Formula  System  Method  Remark  Result
gas-phase reaction Hf(N(CH3)2)3Cp + cyclo[NHSiH2NHSiH2] → Hf(cyclo[NSiH2NHSiH2])(N(CH3)2)3 + CpH  second reactant: a molecular model of a silazane ring of two Si; surface modeled: silicon nitride  ωB97X-D3(BJ)  a structure keeps a stray imaginary mode  activation entropy at 298 K and 1 bar (from separated reactants, singlet path) -189.1 J/(mol K); zero-point contribution to the activation enthalpy (from separated reactants, singlet path) -8.8 kJ/mol
abstraction reaction TiI4 + CH3 → TiI3 + CH3I in the gas phase  -  ωB97X-D3(BJ)  -  activation entropy at 298 K and 1 bar (from separated reactants, doublet path) -132.7 J/(mol K); zero-point contribution to the activation enthalpy (from separated reactants, doublet path) 14.6 kJ/mol
the gas-phase reaction Si(OCH3)3(CH2CH2CH3) + C6H5OH → Si(OCH3)2(OC6H5)(CH2CH2CH3) + CH3OH  second reactant: a molecular model of a phenolic hydroxyl; surface modeled: an oxidised carbon mask, or a resist  ωB97X-D3(BJ)  -  activation entropy at 298 K and 1 bar (from separated reactants, singlet path) -206.3 J/(mol K); zero-point contribution to the activation enthalpy (from separated reactants, singlet path) 0.9 kJ/mol
gas-phase reaction Mo(MeCp)(CO)(NO) + Si(OH)2(OSiH3)2 → MoH(OSi(OH)(OSiH3)2)(MeCp)(CO)(NO)  second reactant: a molecular model of a geminal silanol; surface modeled: silica  ωB97X-D3(BJ)  -  activation entropy at 298 K and 1 bar (from separated reactants, singlet path) -218.6 J/(mol K); zero-point contribution to the activation enthalpy (from separated reactants, singlet path) -5.7 kJ/mol
MoO2F2 + H2O → MoO(OH)2F2 (addition, gas phase)  -  ωB97X-D3(BJ)  -  activation entropy at 298 K and 1 bar (from separated reactants, singlet path) -151.1 J/(mol K); zero-point contribution to the activation enthalpy (from separated reactants, singlet path) -0.3 kJ/mol
formation of IrH(OH)Cl(CO)3 from IrCl(CO)3 and H2O by gas-phase oxidative addition  -  ωB97X-D3(BJ)  -  activation entropy at 298 K and 1 bar (from separated reactants, singlet path) -141.8 J/(mol K); zero-point contribution to the activation enthalpy (from separated reactants, singlet path) -2.4 kJ/mol
gas-phase protolysis Ir(MeCp)(chd) + CH3OH → Ir(CH3O)(chd) + MeCpH  MeCpH: 1-methylcyclopentadiene, chd: 1,3-cyclohexadiene  ωB97X-D3(BJ)  -  activation entropy at 298 K and 1 bar (from separated reactants, singlet path) -159.6 J/(mol K); zero-point contribution to the activation enthalpy (from separated reactants, singlet path) -11.0 kJ/mol
gas-phase protolysis Mo(CH2CHCH2)Cp(CO)2 + CH3OH → Mo(CH2CHCH2)(CH3O)(CO)2 + CpH  -  ωB97X-D3(BJ)  -  activation entropy at 298 K and 1 bar (from separated reactants, singlet path) -165.1 J/(mol K); zero-point contribution to the activation enthalpy (from separated reactants, singlet path) -10.0 kJ/mol
gas-phase reaction Hf(CH3O)3Cp + SiH3NHSiH3 → Hf(N(SiH3)2)(CH3O)3 + CpH  second reactant: a molecular model of an imide bridge; surface modeled: silicon nitride  ωB97X-D3(BJ)  -  activation entropy at 298 K and 1 bar (from separated reactants, singlet path) -211.6 J/(mol K); zero-point contribution to the activation enthalpy (from separated reactants, singlet path) -7.8 kJ/mol
OsO4 + H2 → OsH(O)3(OH) (addition, gas phase)  -  ωB97X-D3(BJ)  -  activation entropy at 298 K and 1 bar (from separated reactants, singlet path) -101.9 J/(mol K); zero-point contribution to the activation enthalpy (from separated reactants, singlet path) 10.2 kJ/mol
TaF5 + SiH2Cl2 → TaClF4 + SiH2ClF (gas-phase ligand exchange)  -  ωB97X-D3(BJ)  -  activation entropy at 298 K and 1 bar (from separated reactants, singlet path) -168.1 J/(mol K); zero-point contribution to the activation enthalpy (from separated reactants, singlet path) 3.8 kJ/mol
the gas-phase protolysis WCl5 + (CH3)2NNH2 → W(CH3N(CH3)NH)Cl4 + HCl  -  ωB97X-D3(BJ)  -  activation entropy at 298 K and 1 bar (from separated reactants, doublet path) -193.0 J/(mol K); zero-point contribution to the activation enthalpy (from separated reactants, doublet path) -6.0 kJ/mol
SiH3N(CH3)2 + SiH2Cl2 → SiH3Cl + SiH2ClN(CH3)2 (gas-phase ligand exchange)  -  ωB97X-D3(BJ)  -  activation entropy at 298 K and 1 bar (from separated reactants, singlet path) -197.6 J/(mol K); zero-point contribution to the activation enthalpy (from separated reactants, singlet path) 11.1 kJ/mol
gas-phase reaction WF6 + SiH(OSiH3)3 → W(Si(OSiH3)3)F5 + HF  second reactant: a molecular model of a hydride; surface modeled: silica  ωB97X-D3(BJ)  -  activation entropy at 298 K and 1 bar (from separated reactants, singlet path) -168.7 J/(mol K); zero-point contribution to the activation enthalpy (from separated reactants, singlet path) -2.9 kJ/mol
gas-phase reaction Ru(C6H6) + C6H5OH → RuH(OC6H5)(C6H6)  second reactant: a molecular model of a phenolic hydroxyl; surface modeled: an oxidised carbon mask, or a resist  ωB97X-D3(BJ) (ωB97X-V for some structures)  another of the model's groups binds in the highest saddle, which may lie too low  activation entropy at 298 K and 1 bar (from separated reactants, singlet path) -189.9 J/(mol K); zero-point contribution to the activation enthalpy (from separated reactants, singlet path) -5.6 kJ/mol
the gas-phase reaction Ru(cymene) + Si(OH)(NH2)3 → RuH(OSi(NH2)3)(cymene)  second reactant: a molecular model of a silanol on nitride; surface modeled: silicon nitride; cymene: p-cymene  ωB97X-D3(BJ) (ωB97X-V for some structures)  another of the model's groups binds in the highest saddle, which may lie too low  activation entropy at 298 K and 1 bar (from separated reactants, singlet path) -225.6 J/(mol K); zero-point contribution to the activation enthalpy (from separated reactants, singlet path) -0.5 kJ/mol
gas-phase reaction Rh(CH2CHCH2)(CO)2 + HCOOH → Rh(HCOO)(CO)2 + CH3CHCH2  -  ωB97X-D3(BJ)  -  activation entropy at 298 K and 1 bar (from separated reactants, singlet path) -171.7 J/(mol K); zero-point contribution to the activation enthalpy (from separated reactants, singlet path) -9.1 kJ/mol
formation of CoH(CH3)(CO)2(NO) from Co(CO)2(NO) and CH4 by gas-phase oxidative addition  -  ωB97X-D3(BJ)  spin-contaminated  activation entropy at 298 K and 1 bar (from separated reactants, singlet path) -142.5 J/(mol K); zero-point contribution to the activation enthalpy (from separated reactants, singlet path) -0.1 kJ/mol
gas-phase reaction C6H5NH2 + Si(NH2)(OSiH3)3 → NH3 + Si(OSiH3)3(NHC6H5)  second reactant: a molecular model of an amino group on oxide; surface modeled: silicon oxynitride  ωB97X-D3(BJ)  -  activation entropy at 298 K and 1 bar (from separated reactants, singlet path) -241.5 J/(mol K); zero-point contribution to the activation enthalpy (from separated reactants, singlet path) 2.1 kJ/mol
gas-phase protolysis Pt(MeCp)(CH3)3 + HN(CH3)2 → Pt(N(CH3)2)(MeCp)(CH3)2 + CH4  -  ωB97X-D3(BJ)  -  activation entropy at 298 K and 1 bar (from separated reactants, singlet path) -186.3 J/(mol K); zero-point contribution to the activation enthalpy (from separated reactants, singlet path) -12.0 kJ/mol
gas-phase reaction between VOCl3 and atomic H yielding VOCl2 and HCl by abstraction  -  ωB97X-D3(BJ)  -  activation entropy at 298 K and 1 bar (from separated reactants, doublet path) -73.1 J/(mol K); zero-point contribution to the activation enthalpy (from separated reactants, doublet path) 1.9 kJ/mol
gas-phase oxygen transfer Ru(tmm)(CO)2 + N2O → RuO(tmm)(CO)2 + N2  tmm: trimethylenemethane  ωB97X-D3(BJ)  -  activation entropy at 298 K and 1 bar (from separated reactants, singlet path) -127.3 J/(mol K); zero-point contribution to the activation enthalpy (from separated reactants, singlet path) -8.3 kJ/mol
gas-phase ligand exchange Ru(CH3)Cp(CO)2 + Si2H6 → RuHCp(CO)2 + CH3SiH2SiH3  -  ωB97X-D3(BJ)  -  activation entropy at 298 K and 1 bar (from separated reactants, singlet path) -175.8 J/(mol K); zero-point contribution to the activation enthalpy (from separated reactants, singlet path) 5.2 kJ/mol
formation of MoH(NH2)Cl4 from MoCl4 and NH3 by gas-phase oxidative addition  -  ωB97X-D3(BJ)  -  activation entropy at 298 K and 1 bar (from separated reactants, triplet path) -146.6 J/(mol K); zero-point contribution to the activation enthalpy (from separated reactants, triplet path) -1.2 kJ/mol